Simulation summary

We ran r²SCAN+rVV10 on NaTaN₂ (space group R3̄m, no. 166) and found that its ΔE_f is -1.2 eV per atom.

When LuCuSeS (space group P3m1, no. 156) is calculated with r2SCAN, the ΔE_f is -1.5 eV per atom.

When CeRuAsN (space group P4/nmm, no. 129) is calculated with r2SCAN, the ΔE_f is -1.2 eV per atom.

When RbCu₂TaS₄ (space group Pma2, no. 28) is calculated with r²SCAN with independent particles and HSE06's gap, where absorption reaches 1 per μm (remark: by direct transitions alone, 0.34 eV above the indirect gap), the absorption onset (α = 1 μm⁻¹) is 3.43 eV.

When CsZr(OH)₅ (space group Cm, no. 8) is calculated with r2SCAN, the ΔE_f is -1.8 eV per atom.

We ran r2SCAN on Rb₂Zn₃SiP₄ (space group C222, no. 21) and found that its high-frequency dielectric constant ε_∞ (r2SCAN) is 7.11.

We ran PBEsol on PtCu4Zn2 (space group Immm) and found that its average volume per atom is 12 A^3/atom.

When K₂BeCl₄ (space group I4̄2m, no. 121) is calculated with r²SCAN+rVV10, the ρ is 2.07 g cm⁻³, the ΔE vs. competing phases is 77 meV per atom and the E_coh is 3.60 eV per atom.